| compound | space group | theory | remark | enthalpy of mixing ΔH_mix from the Cc end members Ga₂BP₃ and Ga₂BSb₃ [meV atom⁻¹] |
|---|---|---|---|---|
| BGa₂P₂Sb | No. 1 | HSEsol | doubtful: it includes the strain energy of another functional's geometry | 67.84 |